monoclinic ZrO2, F(i)-Cl(O) pair, charge -1, spin 1/2, on the O site with 3 Zr at a mean 2.09 Å, about C1 symmetry, nucleus: Zr with 7 O at 2.04 to 2.35 Å and 1 Cl at 3.26 Å, 4.01 Å from the atom with the most spin by HSE (remark: hardly checked against measurements for such a metal; much of the isotropic part may be the PAW potential's error; the isotropic part is numerically unsure by about 3 MHz; the orbital term is left out, and may be large; the isotropic part lacks core polarization) => A(⁹¹Zr) principal value (smallest in magnitude) 1.66 MHz, A(⁹¹Zr) principal value (middle in magnitude) 2.96 MHz, largest-magnitude principal value of the ⁹¹Zr hyperfine tensor 4.84 MHz